At the r²SCAN+rVV10 level, the ligand transfer F* + AlCl2(CH3) → Cl* + AlFCl(CH3), which hands Cl to a top Sn atom (originally bonded to 6 F) on SnF4(001) surface (surface unit cell of 1.65 nm²) shows a zero-point correction to the activation barrier (from the adsorbed state) of -0.01 eV, a zero-point correction to the transition-state energy (relative to the separated reactants) of 0.05 eV, a zero-point correction to the adsorption energy before reaction of 0.06 eV and a zero-point correction to the reaction energy (from the separated reactants to the separated products) of 0.00 eV.
At the rev-vdW-DF2 level, the transition state for diffusion of C into the Si-terminated C49-TiSi2(021) surface (axes a < c < b, 1.2 C atoms/nm², between its most stable site on the surface and that up to 2.37 Å deep) (remark: the real surface would probably be partly covered by its own adatoms) shows a vibrational frequency of C in the fixed host (lower of two modes across the path) of 482 cm⁻¹ and a vibrational frequency of C in the fixed host (higher of two modes across the path) of 533 cm⁻¹.
According to LAK ΔSCF on r²SCAN geometries, an O atom (of a hydroxyl; neighbours Ga at 1.91 Å (which has 5 O), Zn at 1.94 Å (4 O); H at 0.975 Å; 0.97 Å from the defect) at interstitial H (charge +1; as a hydroxyl; nearest metals Zn at 2.3 Å, Ga at 2.4 Å, Ga at 2.9 Å, Zn at 3.0 Å and Ga at 3.1 Å) in non-crystalline Ga-Zn oxide of metal composition Ga:Zn = 2:1 (remark: a learned potential made the glass; includes a lasting rearrangement of the glass; without the cell's charged background, about 0.2 eV higher per unit of positive charge) has a core-level O 1s binding-energy shift (relative to its element's mean in the defect-free film) of 1.32 eV.
At the harmonic transition-state theory on rev-vdW-DF2 level, the reaction HfCp2(NH)Cl* → HfCp2(NH)* + Cl* on Hf/N-terminated HfN(100) (remark: this method missed its lab check on barriers; an adsorbate's ring lies on the surface, and has nearly left its metal) shows a log10 of the backward rate constant in s⁻¹ (300 °C, per site at unit coverages) of 6.4.
At the RPBE//rev-vdW-DF2 level, the surface reaction HCHO(ads) → CH2(ads) + O(ads) on Rh(111) precovered with 1.9 ethylcyclopentadienyl groups per nm² (1.57 nm² surface supercell) (remark: the clean surface's cell may differ in width) shows an energy of the transition state less that on the clean surface, both relative to the gas of -0.17 eV.
According to harmonic transition-state theory on optB88-vdW//rev-vdW-DF2, AlI3* + CuI* → AlI4* + Cu* on Al/Cu-terminated θ-CuAl2(101) (remark: the same calculation in rev-vdW-DF2 missed its lab check on barriers; further bonds break past the saddle) has a log10 of the forward rate constant in s⁻¹ (200 °C, per site at unit coverages) of 4.6, a log10 of the forward rate constant in s⁻¹ (300 °C, per site at unit coverages) of 6.0, a log10 of the forward rate constant in s⁻¹ (400 °C, per site at unit coverages) of 7.1 and a log10 of the backward rate constant in s⁻¹ (300 °C, per site at unit coverages) of 13.1.
According to r²SCAN+rVV10, a gain peak (mostly the O-H stretch of OH bonded to Al) in the infrared difference spectrum (after less before, reacting groups only, field normal to the surface, 20 cm-1 line width) of the step O-H* + HfCl4 → O-HfCl3* + HCl on hydroxylated α-Al2O3(1-102), with 4.1 terminal OH and 4.1 bridging OH per nm² (1.2 nm² cell) (remark: such values missed their lab check in r2SCAN+rVV10; the product may have lower forms) has a harmonic wavenumber of 3876 cm-1.
At the DFT (r2SCAN) level, interstitial N at the Σ3 (112)[1-10] symmetric tilt grain boundary in CsCl-type IrAl (one solute atom per 0.88 nm²) (remark: not checked against measurements) shows a segregation energy from an interstitial site in bulk IrAl (negative if bound) (most stable site) of -1.93 eV.